| crystal | space group | theory | effective mass of holes at an angle of 9° to [101] [m₀] | effective mass of holes at an angle of 28° to [10−1] [m₀] | effective hole mass parallel to b [m₀] |
|---|---|---|---|---|---|
| Rb2UI4Br2 | No. 12 | r2SCAN+U | 3.8 | 4.7 | 5.6 |